Task: estimate the HSE06 result for beta′-lithium nickel phosphate.
Answer: magnetic moment 0.0 Bohr magnetons per atom

Task: estimate the a study of an altermagnet's splitting in HSE06 (with r²SCAN's k-mesh correction) result for RbMn$_2$As$_2$H in I4mm (remark: from a coarse k-mesh).
Answer: average altermagnetic spin splitting (HSE06) 0.317 eV